Computed values

Compound & Space group & System & Functional & Remark & Initial-state Si 2p core-level binding-energy shift relative to the perfect crystal, averaged over 2 atoms 6.0 Å from the defect center [eV] \\
\hline
diamond cubic Si & Fd-3m & C on Si's site next to interstitial H, charge -1 & r²SCAN & such values missed their lab check; one k-point can split like atoms by about 0.3 eV; the frozen core may make Si's shifts 10 to 20% too large & -0.35 \\